Q: What does rev-vdW-DF2//r²SCAN+rVV10 give for GaCl3 adsorbed on a full inhibitor layer of butanethiol (bound by BuSH → C4H9S* + ½ H2; 5.9 per nm²) on clean molybdenum (110) surface (1.54 nm² supercell) (remark: not checked against measurements)?
A: The adsorption energy of the intact molecule, negative when bound is -0.35 eV.

Q: What does r²SCAN+rVV10 give for bis(diethylamino)silane adsorbed on a full inhibitor layer of (dimethylamino)trimethylsilane (bound by SiMe3(NMe2) → SiC5H14N* + ½ H2; 1.9 per nm²) on clean ruthenium (0001) surface (1.57 nm² supercell) (remark: not checked against measurements; it binds more strongly between the inhibitors)?
A: The adsorption energy of the intact molecule, negative when bound is -0.54 eV.

Q: What does HSE06-D3(BJ)//r²SCAN+rVV10 give for butanethiol adsorbed on Si(100)-(2×1):OH,H (one pair per dimer, OH confined to one side of the dimer row) (1.18 nm² supercell) (remark: not checked against measurements)?
A: The adsorption energy of the intact molecule, negative when bound is -0.71 eV.

Task: estimate the HSE06-D3(BJ)//r²SCAN+rVV10 result for MoCl5 adsorbed on a full inhibitor layer of butyl(dimethylamino)dimethylsilane (bound by SiMe2(nBu)(NMe2) + H* → SiC6H15* + C2H7N; 2.7 per nm²) on amorphous Al<sub>2</sub>O<sub>3</sub> surface with an OH density of 7.2 nm⁻² (1.11 nm² supercell) (remark: not checked against measurements; one patch of a glass that a learned potential made; the slab has a lower form).
Answer: adsorption energy of the intact molecule, negative when bound -0.72 eV

Task: estimate the HSE06-D3(BJ)//r²SCAN+rVV10 result for MoO2Cl2 adsorbed on a full inhibitor layer of aniline (bound by aniline + OH* → C6H6N* + H2O; 3.9 per nm²) on amorphous Ta<sub>2</sub>O<sub>5</sub> surface with an OH density of 4.7 nm⁻² (1.27 nm² supercell) (remark: not checked against measurements; one patch of a glass that a learned potential made; the slab has a lower form).
Answer: adsorption energy of the intact molecule, negative when bound -0.67 eV

Task: estimate the r²SCAN+rVV10 result for Mo(CO)6 adsorbed on a full inhibitor layer of acetic acid (bound by AcOH + OH* → C2H3O2* + H2O; 3.4 per nm²), less one molecule per cell, on amorphous SiO<sub>2</sub> surface with an OH density of 4.1 nm⁻² (1.45 nm² supercell) (remark: not checked against measurements; one patch of a glass that a learned potential made; the slab has a lower form).
Answer: adsorption energy of the intact molecule, negative when bound -0.65 eV

Q: What does HSE06-D3(BJ)//r²SCAN+rVV10 give for acetylacetone (enol) adsorbed on hydroxylated m-ZrO<sub>2</sub>(-111) surface (4.5 bridging OH/nm²) (1.33 nm² supercell) (remark: not checked against measurements)?
A: The adsorption energy of the intact molecule, negative when bound is -1.25 eV.

Task: estimate the HSE06-D3(BJ)//r²SCAN+rVV10 result for pyrrole adsorbed on amorphous Si3N4 with 4.3 NH2 and 4.3 NH per nm² (1.16 nm² cell) (remark: not checked against measurements; one patch of a glass that a learned potential made; the slab has a lower form).
Answer: adsorption energy of the intact molecule, negative when bound -0.86 eV

Task: estimate the r²SCAN+rVV10 result for HfCl4 adsorbed on a full inhibitor layer of 1-hexene (bound by BuCHCH2 → C6H11* + ½ H2; 3.4 per nm²) on clean tungsten (110) surface (1.48 nm² supercell) (remark: not checked against measurements).
Answer: adsorption energy of the intact molecule, negative when bound -0.52 eV

Q: What does optB88-vdW//r²SCAN+rVV10 give for HfCl4 adsorbed on a full inhibitor layer of pivalic acid (bound by tBuCOOH → C5H9O2* + ½ H2; 3.4 per nm²), less one molecule per cell, on clean copper (111) surface (1.48 nm² supercell) (remark: not checked against measurements; the inhibitors move aside, over an unknown barrier)?
A: The adsorption energy of the intact molecule, negative when bound is -1.97 eV.

Q: What does optB88-vdW//r²SCAN+rVV10 give for MoCl5 adsorbed on a full inhibitor layer of acetylacetone (enol) (bound by Hacac + OH* → C5H7O2* + H2O; 2.0 per nm²), less one molecule per cell, on amorphous TiO<sub>2</sub> surface with an OH density of 4.1 nm⁻² (1.46 nm² supercell) (remark: not checked against measurements; one patch of a glass that a learned potential made)?
A: The adsorption energy of the intact molecule, negative when bound is -1.25 eV.

Q: What does r²SCAN+rVV10 give for RuO4 adsorbed on bare TiN(100) (1.16 nm² cell) (remark: not checked against measurements; the adsorbed molecule has a nearly broken bond)?
A: The adsorption energy of the intact molecule, negative when bound is -8.75 eV.